## the gas-phase dissociative electron attachment e⁻ + ScCl3(PH3) → ScCl3⁻ + PH3
CCSD(T)//ωB97X-D3(BJ) results
remark: not checked against measurements
reaction threshold energy from thermochemistry at 0 K: -0.79 eV

## monoclinic HfO$_{2}$ [P2$_{1}$/c], Au$_{\mathrm{Hf}}$ center
DD-RSH-CAM results
remark: spin-orbit coupling matters here, and is left out; less sure for a partly filled d or f shell
(+/-) CTL above the VBM: 1.86 eV
(+/-) CTL below the CBM: 4.92 eV
(-/2-) CTL above the VBM: 3.83 eV
(-/2-) CTL below the CBM: 2.95 eV
(2-/3-) CTL above the VBM: 4.30 eV
(2-/3-) CTL below the CBM: 2.48 eV

## P in the symmetric tilt Σ3(111)/[1$\bar{1}$0] GB of fcc Ir, 0.77 nm² per solute atom
DFT-r2SCAN results
remark: only its sign was checked against measurements
solute-induced change in the work of separation per solute atom in the Rice-Wang model, solute staying where cleavage leaves it (negative = embrittling): -1.63 eV
ΔW$_{sep}$ per unit area, no solute redistribution after cleavage: -0.34 J m-2

## isolated neutral Cl–Nb atom pair, lowest electronic state found, relative to the separated-atom limit
scalar-relativistic Hartree-Fock results
remark: not checked against measurements
E$_{int}$ at R = 2 Å: -1.788 eV

## Ru (10$\bar{1}$0), bare, reaction SiMe3(NMe2) → SiMe3* + NMe2* (SiMe3(NMe2) = (dimethylamino)trimethylsilane), at a gas pressure of 10 Pa, in a 0.92 nm² simulation cell
transition-state theory on optB88-vdW//r2SCAN+rVV10 results
remark: r2SCAN+rVV10 missed its lab check on sticking probabilities; its electronic state is in doubt; r2SCAN+rVV10's magnetism here may be an artefact; the product can fall back, so it assumes a further step that takes 1 s; with estimated vibrations
base-10 logarithm of the per-site net rate in s⁻¹ at 150 °C, assuming no competing reactions: -1.1
base-10 logarithm of the per-site net rate in s⁻¹ at 250 °C, assuming no competing reactions: 0.7
base-10 logarithm of the per-site net rate in s⁻¹ at 350 °C, assuming no competing reactions: -1.2
base-10 logarithm of the per-site net rate in s⁻¹ at 450 °C, assuming no competing reactions: -3.1

## calcium- and titanium-codoped wurtzite GaN, with 8.33% and 8.33% of cation sites occupied, respectively, (0001) film, -2% biaxial strain, one Ga$_{40}$Ca$_{4}$Ti$_{4}$N$_{48}$ SQS, single-domain
DFT-PBEsol results
remark: not checked against measurements
piezoelectric stress constant e33: 0.87 C/m2
piezoelectric stress constant e31: -0.47 C/m2
piezoelectric stress constant e15: -0.40 C/m2
e31,f piezoelectric coefficient of a substrate-clamped film: -0.77 C/m2

## hydrolysis of the Si–C bond of Si(OSiH$_{3}$)$_{3}$-CH$_{3}$ (a low-k organosilicate cluster model) in aqueous solution, +3 explicit H2O, pure H2O, associative
ωB97M-V/SMD//B3LYP-D4 results
remark: this method missed its lab check
Gibbs free energy of association of the separated reactants into the reactant complex at 25 °C: 27.3 kJ/mol
relative Gibbs free energy of TS1 (Si-O bond forming and 2 H transfers, 25 °C, separated reactants set to zero): 115.3 kJ/mol
Gibbs free energy of TS2 (Si–C bond cleavage with H transfer) relative to the separated reactants at 25 °C: 206.5 kJ/mol
ΔG$_{PC}$ relative to isolated reactants (T = 25 °C): -66.1 kJ/mol

## (101)-oriented α-cristobalite SiO$_{2}$ with 4.9 single surface silanol groups per square nanometer, etch step (*CH2)SiF2(CH3) + HCl(g) → *CH3 + SiClF2(CH3)(g) (HCl breaking the last Si-C back bond), cell area 1.63 nm²
r2SCAN+rVV10 results
top of the slab's occupied states relative to vacuum at the end of the step, with any evolved gas removed: -7.98 eV
lowest unoccupied energy level of the slab relative to vacuum after the reaction step and removal of any gaseous product: -1.35 eV
change in supercell dipole along the outward surface normal, from the pre-reaction surface to the post-reaction surface free of gaseous products: 0.19 e Å

## (0001) face of beta-Si$_{3}$N$_{4}$ carrying 6.0 NH$_{2}$ sites and 6.0 NH sites per nm², band of the antisymmetric N-H stretch of NH2 bonded to Si (one mode per cell) at the reacting site before the step N-MoF5* + NH3 → N-MoF4(NH2)* + HF (earlier: MoF6 binds at N-H and loses F as HF; one surface proton had also moved), 1.5 nm² surface cell
r2SCAN+rVV10 results
remark: not checked against measurements
infrared band strength per cell for out-of-plane polarisation: 0.2 km/mol

## oxidative addition Co(CH$_{2}$CHCH$_{2}$)(CO)$_{2}$(g) + HCl(g) → CoH(CH$_{2}$CHCH$_{2}$)Cl(CO)$_{2}$(g)
PW6B95-D3(BJ)//ωB97X-D3(BJ) results
remark: the same calculation in ωB97M-V missed its lab check on activation energies
activation enthalpy at 298 K relative to the separated reactants on the singlet surface: 41.2 kJ/mol

## H_i in a-In-Ga-Zn-O (In:Ga:Zn = 3:2:1), mean of the samples
r2SCAN + transition-state theory results
remark: a learned potential made the glass; the activation energy is too high, to judge by measurements
activation energy for defect diffusion (charge +1, 100–400 °C): 1.13 eV

## hydroxylated α-Al2O3(0001), with 15.3 bridging OH per nm², Cl atom (in Cl3Zr; bonded to Zr; accepting an H bond from O; Cl-Zr 2.42 Å; one of 2 alike) of the adsorbed product of the step O-H* + ZrCl4 → O-ZrCl3* + HCl, coverage 0.73 per nm²
HSE06 ΔSCF on r2SCAN+rVV10 geometries results
remark: its lab check passed, but had no case like this; the product may have lower forms
Cl 2p3/2 core ionization energy (relative to the vacuum level of the surface with no adsorbate, calibrated using one experimental peak): 202.80 eV

## Rh [Fm$\bar{3}$m], freestanding (110) thin film (t = 0.4 nm), at 300 K, for charge transport in the [001] direction in a slab of 3 atomic planes
PBEsol on rescaled r2SCAN geometries results
remark: not checked against measurements; functionals differ widely on its moments
G$_{ball}$/W (ΔE$_{F}$ = -0.2 eV): 6.78 G₀/nm
G$_{ball}$/W (ΔE$_{F}$ = -0.1 eV): 6.53 G₀/nm
G$_{ball}$/W (ΔE$_{F}$ = +0.1 eV): 9.75 G₀/nm
G$_{ball}$/W (ΔE$_{F}$ = +0.2 eV): 10.7 G₀/nm

## amorphous AlOF (a-AlOF), reaction Al* + 3 F* + 3 SiI4(g) → Al vacancy + AlI3(g) + 3 SiFI3(g) at a top Al atom (originally bonded to 4 F and 2 O), for a reconstructed variant of the surface, lateral cell area 1.39 nm²
ωB97M-V//r2SCAN+rVV10 results
remark: r2SCAN+rVV10 missed its lab check on which materials etch; one site of one small amorphous model
ΔE$_{overall}$ per atom removed: 4.64 eV

## interstitial O in amorphous InGaZnO4 (cooled at 270 K/ps), at a site where it rests at charge 0 as a peroxide ion, with O bonded to Ga at 1.90 Å, Ga at 2.04 Å, and O bonded to In at 2.31 Å, Zn at 2.31 Å, In at 2.63 Å
DFT-HSE06 results
remark: a learned potential made the glass; not checked against measurements, and a related check on crystals missed; one site in one model
(0/2-) CTL above the VBM: 1.52 eV

## Cr(OH)⁻ + O dissociation channel of electron attachment to an isolated CrO(OH) molecule
B2GP-PLYP-D3(BJ)//ωB97X-D3(BJ) results
remark: not checked against measurements
reaction threshold energy from thermochemistry at 0 K: 4.72 eV